Computed values

reaction Ir(EtCp)(chd)* → Ir(cyclo[C(CH2CH2)CHCHCHCH])(chd)* + H* on Ir(100), chd: 1,3-cyclohexadiene / r²SCAN+rVV10//rev-vdW-DF2 (remark: the same calculation in rev-vdW-DF2 missed its lab check) / E_TS relative to the gas-phase reactant: -1.50 eV
zincite (ZnO), Sn_Zn–H_i, μ_tot(q = +3) = 0 μB, μ_tot(q = +2) = 1 μB, q = +3 in a metastable atomic configuration / r²SCAN (remark: one charge is never the lowest (negative U); the pair isn't bound at some charges; one vibration describes it poorly; such barriers missed their lab check, and real ones can be far lower) / ΔE_b for hole capture, q = +2 (classical, from potential energy curves along the configuration coordinate): 0.89 eV
aminated monoclinic HfO2(001) slab (bridging NH2: 3.8 nm⁻², bridging OH: 3.8 nm⁻²) with 1.9 HF nm⁻² adsorbed, cell area 1.05 nm² / r²SCAN+rVV10 (remark: a rebuilt layer, which a real surface needn't reach; the starting surface has a lower form) / number of back bonds broken in the simulation cell: 4
clean Au(111), C atom (in C2H6N; bonded to 3 H and N; one of 2 alike) of the adsorbed product of the step SiMe3(NMe2) → SiMe3* + NMe2*, adsorbate coverage of 0.86 per nm² / PBEsol ΔSCF on r²SCAN+rVV10 geometries (remark: its lab check passed, but had no case like this; the real surface's full reconstruction is left out; the product may have lower forms) / C 1s core-level binding energy relative to E_F (calibrated against one experimental peak): 284.67 eV
orthorhombic NiSi (space group Pnma), P_i center, preferred site: substitutional P_Si with a Si_Ni antisite and an off-lattice Ni, nearest neighbours of P: 5 Ni, 2 Si, μ_P from P2(g) / r²SCAN (remark: not checked against measurements; the lowest interstitial has a host atom off its site, which may take a high barrier to reach; in the undisturbed crystal it would dissolve less, bind to vacancies much more strongly and perhaps move faster) / solution energy without ZPE correction: 1.80 eV / dissolution energy including zero-point vibrational energy: 1.84 eV
β-Ga2O3 (space group C2/m), Re_Ga center, Ga site, CN = 6 (O), d_avg = 2.00 Å, M = 2 μB (q = +2), 3 μB (q = +1) / DD-r²SCAN / transition level ε(1+/2+) measured from the VBM: 2.24 eV / transition level ε(1+/2+) measured down from the CBM: 3.30 eV
ordered Hf0.5Zr0.5O2 (space group Pc), Mg_Hf–Ta_Hf, ordered phase of the alloy, minimum-energy defect configuration at each q / DD-r²SCAN (remark: not checked against measurements) / minimum eigenvalue of the elastic dipole tensor P(q = -1), electron chemical potential at the VBM (positive for a defect that expands the host): -5.8 eV / middle eigenvalue of the elastic dipole tensor, charge state -1, E_F at the valence band maximum (positive for lattice expansion): -1.4 eV / largest eigenvalue of the defect force-dipole tensor at charge -1, with the Fermi level at the valence band edge (positive when the defect expands the lattice): -0.5 eV
interfacial As replacing Si in the CSL-matched interface of Ti(0001) with B20 CoSi(001), on the most compressed Si site, 1 solute/1.15 nm², 6:15 surface cells, twisted by 0°, Ti strained by 3.4% and -0.5% in plane / r²SCAN (remark: not checked against measurements; an idealized interface, with no sites tried inside the Ti; the partner has distorted; r2SCAN probably overstates its magnetism; a lower structure may exist; a lower, rearranged form isn't counted; may not be fully relaxed; the host has moments that may be an artifact; the interface was relaxed in a higher electronic state) / impurity segregation energy with respect to a substitutional lattice site in bulk CoSi (negative if bound): -0.12 eV
α-cristobalite SiO2(101) surface with 4.9 single silanol groups per nm², band of the umbrella of CH3 bonded to Si (3 modes per cell) at the reacting site after the step O-H* + SiMe3(NMe2) → O-SiMe3* + HNMe2, simulation cell of 1.6 nm² / r²SCAN+rVV10 (remark: such values missed their lab check in r2SCAN+rVV10; the product may have lower forms) / harmonic vibrational frequency (intensity-weighted average): 1267 cm-1 / harmonic frequency of the deuterated isotopologue (D replacing H): 1008 cm-1
monoclinic HfO2(001) slab confined between the (001) faces of two Ti3AlC electrodes, O atom (bonded to 1 Si at 1.67 Å and 2 Hf at 2.13 to 2.24 Å; bonded to the added Si; 4.4 Å into the monoclinic HfO2(001) from the electrode's outer plane) at Si on Hf's site (2.9 Å into the monoclinic HfO2(001) from the electrode's outer plane) in a stack / LAK ΔSCF on r²SCAN geometries (remark: atoms' shifts narrowly missed their lab check; one small model of the interface; the stack's own moments are left out; the shift's zero is unsure by a few tenths of an eV) / ΔE_B(O 1s) with respect to the mean E_B 3 to 5.5 Å from the metal in monoclinic HfO2(001) without the defect: 0.97 eV
outward diffusion of O at the Cu(111) surface, the most weakly bound atom of an adsorbed layer of 5.9 O atoms/nm² (3 per cell), with the others left on the surface, from its most stable site 2.15 to 4.3 Å deep to that up to 2.15 Å deep / RPBE + harmonic transition-state theory on rescaled rev-vdW-DF2 geometries and vibrations (remark: not checked against measurements; metastable, as a structure with another adatom moved lies lower; a lower minimum on the inner side makes the barrier from there higher; the saddle leads to a state with another adatom moved) / rate constant at 200 °C expressed as log₁₀(k/s⁻¹): 9.3 / rate constant at 300 °C expressed as log₁₀(k/s⁻¹): 9.9 / rate constant at 400 °C expressed as log₁₀(k/s⁻¹): 10.3
4H-SiC (space group P63mc), Os on Si's site, 4H polytype, charge -1, spin 1/2, on the hexagonal site of Si, about Cs symmetry, nucleus: C with 4 Si at 1.88 to 1.90 Å, 4.77 Å from the atom with the most spin / r²SCAN on HSE06 geometries (remark: in a test radical the isotropic part was over 25% off the all-electron value) / A_iso(¹³C): 17.7 MHz / dipolar ¹³C hyperfine coupling constant T (A∥ = a_iso + 2T): 0.84 MHz
zircon (ZrSiO4), P_Si–V_O, charge 0, spin 1/2, about Cs symmetry, nucleus: Zr with 7 O at 2.15 to 2.29 Å, with the most spin / PBEsol on HSE06 geometries (remark: hardly checked against measurements for such a metal; much of the isotropic part may be the PAW potential's error; the isotropic part is numerically unsure by about 3 MHz; the orbital term is left out, and may be large; the isotropic part lacks core polarization) / isotropic component of the ⁹¹Zr hyperfine tensor: 11.8 MHz
diamond cubic Si (space group Fd-3m), S on Si's site next to Te on Si's site, charge +1, spin 1/2, about Cs symmetry, nucleus: Te with 3 Si at 2.56 to 2.57 Å, part of the defect, 4.04 Å from the atom with the most spin / DD-PBE0 on HSE06 geometries (remark: probably depends on the cell's size; sensitive to the k-mesh; the isotropic part lacks core polarization) / isotropic ¹²⁵Te hyperfine coupling a: -700 MHz / anisotropic ¹²⁵Te hyperfine constant b (A∥ = a + 2b): -5.56 MHz
wurtzite AlN (space group P63mc), Si on Al's site next to a vacancy of N, charge -1, Cs symmetry, atom: the defect's Si, with 3 N as neighbours / r²SCAN / highest single-atom vibrational wavenumber with all other atoms frozen: 427 cm-1 / Einstein wavenumber along the intermediate principal axis (all other atoms fixed): 395 cm-1 / lowest principal Einstein frequency of the atom with the rest of the lattice held fixed: 382 cm-1
clean W(100), one impact of a neutral 8 eV He atom, normal impact, aim point at in-plane distances of 1.29 and 1.64 Å from two outermost-layer W atoms, sample at 0 K, depths referenced to the topmost host atom, negative outward / r²SCAN molecular dynamics (remark: one trajectory, not a mean) / projectile kinetic energy at 26.4 fs: 3.65 eV / projectile kinetic energy at 31 fs: 4.60 eV / projectile kinetic energy at 35.5 fs: 3.60 eV / projectile kinetic energy at 39.9 fs: 6.25 eV / projectile kinetic energy at 43.6 fs: 7.01 eV / projectile kinetic energy at 50.6 fs: 7.24 eV
intermediate in the aqueous oxidation of the Ge-H bond of Ge(GeH3)(OH)2-H (a cluster model of germanium) by H2O2, 3 further explicit waters, etchant at 1 mol/L, multistep oxidation; at this point: adduct / B3LYP-D4/C-PCM / Ge(central)–H(leaving) bond length: 1.541 Å
Ga_Si defect near the interface between amorphous SiO2 and the amorphous InGaZnO4 beneath it, z = 1.9 Å into a-SiO2 (z = 0 at interface 1), bonding neighbors: 4 O / HSE (remark: one site in one model; this method missed its lab check) / Fermi contact coupling of 17O at the atom carrying the most spin, charge state 0: -45.8 MHz
amorphous In-Ga-O with In:Ga = 1:2, In atom (with a share of the trapped electrons; neighbours O at 2.19, 2.20, 2.23, 2.27 and 2.29 Å; nearest metal In at 2.83 Å; 2.08 Å from the defect) at an O vacancy holding one H (charge -1; as H on metal; the missing O was bonded to 2 In and 2 Ga; nearest metals In at 1.8 Å, Ga at 2.0 Å, In at 2.1 Å, Ga at 2.5 Å and Ga at 3.7 Å) / r²SCAN (remark: not checked against measurements; a learned potential made the glass; metals trap two of the electrons, and in HSE06 such forms are almost never as stable as charge +1; without the cell's charged background, about 0.2 eV higher per unit of positive charge; with the core hole its sign may differ) / initial-state ΔBE(In 1s) vs. the In mean in the defect-free film: -0.10 eV / initial-state contribution to the In 1s binding energy shift, referenced to the same atom with no defect present: 0.17 eV
alpha-Al2O3 (space group R-3c), C_O–Y_Al, charge -1, spin 1/2, about C1 symmetry, nucleus: O with 4 Al at 1.85 to 2.04 Å, 2.66 Å from the atom with the most spin / r²SCAN on HSE06 geometries (remark: in a test radical the isotropic part was over 25% off the all-electron value) / isotropic ¹⁷O hyperfine constant A_iso: -22.8 MHz / electron–nuclear dipolar coupling constant T for ¹⁷O (A∥ = A_iso + 2T): -6.40 MHz
amorphous Ga-Zn oxide (Ga:Zn = 1:1), O atom (bonded to 2 Ga and 1 Zn; 2.49 Å from the defect) at interstitial H (charge -1; as H on metal; nearest metals Ga at 1.5 Å, Zn at 2.1 Å, Ga at 2.7 Å, Zn at 2.9 Å and Ga at 3.1 Å) / HSE06 on r²SCAN geometries (remark: such values missed their lab check; a learned potential made the glass; usually not the lowest form at this charge) / C_Q(¹⁷O): 5.31 MHz
HCHO(ads) → CH2(ads) + O(ads) on Rh(111) at a CO precoverage of 9.9 nm⁻², A = 1.01 nm² / rev-vdW-DF2 / C–O distance in the transition state, breaking bond: 2.19 Å / absolute value of the transition-state imaginary frequency, frozen slab: 359 cm-1 / net adsorbate charge at the transition state from Bader analysis: -0.53 e / ZPE difference between transition state and initial state: -0.06 eV
oxo-transfer reaction NiCl2 + N2O → NiOCl2 + N2 in the gas phase / r²SCAN-D4//ωB97X-D3(BJ) (remark: the same calculation in ωB97M-V missed its lab check on activation energies; a far lower saddle may exist) / activation enthalpy at 298 K (from separated reactants, quintet path): 230.2 kJ/mol
P vacancy near the interface of Al2O3 on InP(001) with In surface termination, 2.0 Å into the InP from interface 1, the upper cation-terminated (001) face of InP against Al2O3, site bonded to 4 In / HSE (remark: one site in one model; includes a wider rearrangement of the stack; not converged with the cell's size; a charge may be bound only by the small cell; this method missed its lab check) / Hubbard U of the defect level, U_eff, with q = 0 as the middle charge state: 0.06 eV
perovskite BaZrO3 with 2 Sn for Zr in 8 formula units, one quasi-random cell, stress-free / HSE06 on r²SCAN+rVV10 geometries (remark: not checked against measurements) / energy of formation from the perovskites, 0.75 BaZrO3 + 0.25 BaSnO3: -38.8 meV per formula unit
tetragonal PbTiO3, Mn_Pb center / HSE (remark: this method missed its lab check on levels) / ZPL energy for hole capture by the 0 charge state: 1.59 eV
amorphous Ga-Zn oxide (Ga:Zn = 5:1), O atom (bonded to 2 Ga and 1 Zn; 3.95 Å from the defect) at an O vacancy (charge +2; the missing O was bonded to 2 Ga and 2 Zn; nearest metals Ga at 2.2 Å, Ga at 2.4 Å, Zn at 2.5 Å, Zn at 2.8 Å and Ga at 3.4 Å) / r²SCAN (remark: such values missed their lab check; a learned potential made the glass) / C_Q(¹⁷O): 5.23 MHz / η_Q: 0.29
Al(CH3CH(CH2)CH3)3* -> Al(CH3CH(CH2)CH3)2* + CH3CH(CH2)CH3* on Al/Ni-terminated NiAl(110) with 7.3×10¹⁴ CO cm⁻² preadsorbed, A = 1.64 nm² / harmonic transition-state theory on optB88-vdW//rev-vdW-DF2 (remark: the same calculation in rev-vdW-DF2 missed its lab check on clean surfaces' barriers; the barrier may be far too high, as the top wasn't joined to the reactant; any barrier to entering the layer is left out; no saddle, as the path falls straight to the products; may be too fast, as any rise to the separated fragments isn't counted) / log10 of the reactive uptake coefficient at 300 °C, excluding site blocking by the layer: -6.2
decomposition of N2H4* to NH2NH* + H* over Ru(10-15) in the presence of coadsorbed cyclopentadienyl (Cp) at 1.8 nm⁻², A = 1.69 nm² / r²SCAN+rVV10//rev-vdW-DF2 (remark: the same calculation in rev-vdW-DF2 missed its lab check on clean surfaces' barriers; any barrier to entering the layer is left out) / E_TS relative to the gas-phase reactant: -1.21 eV
Hf(C2H2O3)(H2O)6²⁺ (aq), dodecahedral, singlet, ligand bound by 1 alcohol O and 1 carboxyl O; ligand, in any protonation state: glycolate / B3LYP-D4/C-PCM with no outer waters / bond length from Hf to the ligand's alcohol O: 1.999 Å / hafnium–carboxyl oxygen bond length: 2.150 Å / d_min(Hf–OH2): 2.239 Å / longest Hf–OH2 bond length: 2.327 Å
the aqueous conversion of [Hf(C3H6NO3)(OH)3(H2O)] (distorted octahedral, singlet, ligand bound by 1 alcohol O and 1 carboxyl O, protonated at amine N) to [Hf(C3H6NO3)(OH)3(H2O)] (octahedral, singlet, ligand bound by 1 amine N and 1 carboxyl O, protonated at alcohol O), ligand, in any protonation state: L-serinate / PBE0-D3(BJ)/SMD//B3LYP-D4 with no outer waters (remark: not checked against measurements) / standard Gibbs energy difference (products − reactants) at 25 °C: -16.8 kJ mol⁻¹
initially clean Co(0001) after adsorption of 19.0 H atoms per nm², reaction 1/2 H2(g) → H(surface), cell area 0.63 nm² / RPBE//r²SCAN+rVV10 (remark: r2SCAN+rVV10 missed its lab check) / average reaction energy from zero to this coverage: -0.30 eV / mean energy change of the reaction on going from 14.3 nm⁻² to this coverage: -0.21 eV